First-principles data

crystal; space group; case; functional; remark; strain along the (0001) plane normal [%]
B8 AlP; -; +0.5% biaxial strain in the (0001) plane; PBEsol; -; -0.292
Mg2O3Zn; P-3m1; -2.4% biaxial strain in the (0001) plane; PBEsol; -; 1.294
Co4Fe2PbSi; R-3m; +0.5% biaxial strain in the (0001) plane; PBE; -; -0.630
SnGe3Si12; R3m; +0.75% biaxial strain in the (0001) plane; r²SCAN; -; -0.279
AlBi2FeO6; R3; +2% biaxial strain in the (0001) plane; PBEsol; not the ground state; -1.258
GdNaSSe; R3m; +3% biaxial strain in the (0001) plane; PBEsol; -; -2.480
α-NiS; P63/mmc; +3.6% biaxial strain in the (0001) plane; PBE; -; -2.878
SrCu4As2; R-3m; -3% biaxial strain in the (0001) plane; r²SCAN; -; 2.192
WSTe; P-3m1; -1.5% biaxial strain in the (0001) plane; PBE+D3(BJ); -; 0.574
Ge3La2Ni4Zn3; P6/mmm; +2.4% biaxial strain in the (0001) plane; PBEsol; -; -2.206
NaAgCl2; P-3m1; -1.5% biaxial strain in the (0001) plane; PBEsol; -; 1.992
ordered In0.4Ga0.6Sb; R3m; +2% biaxial strain in the (0001) plane; PBE; -; -1.026
Ge3Sc2Te6; R3m; +1% biaxial strain in the (0001) plane; rev-vdW-DF2; -; -0.980
NbSe3TeW; P3m1; +2.25% biaxial strain in the (0001) plane; PBE+D3(BJ); -; -0.902
Mo2ReS6; P3m1; +1.5% biaxial strain in the (0001) plane; PBE+D3(BJ); -; -1.114
ZnSiN2; P3m1; +2.4% biaxial strain in the (0001) plane; PBEsol; -; -1.075
Cd2SeTe; P3m1; -3% biaxial strain in the (0001) plane; PBE; -; 2.359
CHgK4S; R3m; +2% biaxial strain in the (0001) plane; PBEsol; -; -0.776
HfO4Sn; P-3m1; +1% biaxial strain in the (0001) plane; PBE+D3(BJ); -; -0.644
Lu2Ni12P7; P-6; +1.5% biaxial strain in the (0001) plane; PBEsol; -; -1.539
Ti2W3CN4; P3m1; -0.5% biaxial strain in the (0001) plane; PBEsol; -; 0.200
AlAs3BGa; P3m1; -0.8% biaxial strain in the (0001) plane; PBE; -; 0.320
ordered Cd0.5Hg0.25Zn0.25S; P3m1; +0.8% biaxial strain in the (0001) plane; r²SCAN; -; -0.680
MoP4TaV2; P-6m2; -3% biaxial strain in the (0001) plane; PBE; -; 2.276
Ti2Sn; P63/mmc; -0.5% biaxial strain in the (0001) plane; PBEsol; -; 0.174
W3MoS2Se6; P3m1; -1.6% biaxial strain in the (0001) plane; PBE+D3(BJ); -; 0.604
ordered Hg0.5Zn0.5S0.5Se0.5; R3m; -1.5% biaxial strain in the (0001) plane; PBEsol; -; 1.227
ordered CuS0.5Se0.5; P3m1; -1.5% biaxial strain in the (0001) plane; LDA; -; 0.877
AlGa2Sb3; P3m1; +1.6% biaxial strain in the (0001) plane; PBE; -; -0.470
AlAu2O4Pb; P-6m2; +3% biaxial strain in the (0001) plane; PBE; -; -1.682
delafossite CuInO2; R-3m; -2% biaxial strain in the (0001) plane; PBEsol; -; 1.299
ordered Al0.5Ga1.5O3; R3; +3% biaxial strain in the (0001) plane; PBE; -; -1.840